First-principles data

At the r²SCAN level, a (010)-oriented AsAuTe₄ surface (C2/m) (thickness t = 4.2 Å) shows an electron work function of 4.25 eV.

At the GGA-PBEsol level, a (112̄0)-oriented CaNiSi₂ surface (P6₃/mmc) (thickness t = 3.8 Å) shows an electron work function of 3.98 eV.

At the r²SCAN level, a (100)-oriented Nb₂Ru₅Ta surface (Pbam) (thickness t = 10.8 Å) shows an electron work function of 4.12 eV.

At the r²SCAN level, the (11-20) surface of Hf2AsP (P63/mmc) (5.5 Å film) shows an electron work function of 4.01 eV.

At the HSE12s level, the (001) surface of Ti2V2C3 (C2/m) (4.9 Å film) (remark: doubtful: a missing or small moment may come from starting with too little spin, or none) shows an electron work function of 3.69 eV.

Experimentally, Ce2S3 (phase not stated) has a work function of 3.7 eV (1500 K, thermionic emission). At the GGA-PBEsol level, the (010) facet of cerium sesquisulfide (Ce₂S₃) (Pnma) (thickness t = 7.9 Å) shows an electron work function of 3.59 eV.

According to GGA-PBEsol, a (100)-oriented AlCu₂Ni surface (I4̄m2) (thickness t = 5.4 Å) has an electron work function of 4.62 eV.

According to LDA, a (110) thin film of AuCaPtSr (approximately 8 Å thick) (remark: doubtful: the k-mesh, or the interpolation on it, may be too coarse) has an electron work function of 2.62 eV.

At the GGA-PBEsol level, a (010)-oriented CuSnZr surface (Pnma) (thickness t = 4.3 Å) shows an electron work function of 4.29 eV.

At the r²SCAN level, a (101)-oriented Pd₅ScZn₄ surface (P4/mmm) (thickness t = 9.3 Å) shows an electron work function of 4.16 eV.

At the GGA-PBEsol level, a (101̄0)-oriented InNSc₂ surface (P6₃/mmc) (thickness t = 8.4 Å) shows an electron work function of 3.49 eV.

At the r2SCAN+rVV10 level, a (112̄0)-oriented CrIr surface (P6̄m2) (thickness t = 6.6 Å) (remark: doubtful: the cells may be in different spin or electronic states, so their differences needn't come from the stated change) shows an electron work function of 4.73 eV.

According to optB86b-vdW, a (101)-oriented Al₄Co₅Ta surface (P4/mmm) (thickness t = 8.2 Å) has an electron work function of 4.34 eV.

At the HSE06 level, a (110)-oriented CuHfZr₂ surface (P4/mmm) (thickness t = 4.4 Å) shows an electron work function of 3.99 eV.

At the HSE06 level, the (110) surface of NbPd3Zn2 (P4/mmm) (4.0 Å film) shows an electron work function of 4.34 eV.

According to GGA-PBEsol, a (101̄0)-oriented Ca₃Mg₄Y₂ surface (P3̄m1) (thickness t = 9.5 Å) has an electron work function of 2.99 eV.

According to HSE06, a (110)-oriented CoNi₅ surface (P4/mmm) (thickness t = 6.9 Å) (remark: doubtful: the run may have ended in a false, metastable or unconverged electronic or spin state) has an electron work function of 4.36 eV.

At the r²SCAN level, a (110) thin film of SrTl (thickness ~8 Å, Ba replacing the outermost Sr atoms) shows an electron work function of 2.79 eV.

According to LDA, a sheet of MnV2S6 (C2/m) (1 layer) (remark: doubtful) has an electron work function of 5.73 eV.

According to HSE06, a (110)-oriented Mo₂Nb surface (I4/mmm) (thickness t = 6.7 Å) has an electron work function of 4.68 eV.

At the TM level, a (100)-oriented Al₂Mo₂Ti surface (P4/mbm) (thickness t = 6.7 Å) shows an electron work function of 4.30 eV.

At the HSE06 level, a (100) thin film of Bi₃La (~9 Å thick ({110} of the parent tetragonal lattice), outermost Bi replaced by Mg) shows an electron work function of 3.39 eV.

At the GGA-PBEsol level, a (110)-oriented SnV₂ surface (I4/mmm) (thickness t = 11.4 Å) shows an electron work function of 4.57 eV.

At the GGA-PBEsol level, a (010)-oriented MoPRh surface (Pnma) (thickness t = 5.8 Å) shows an electron work function of 4.83 eV.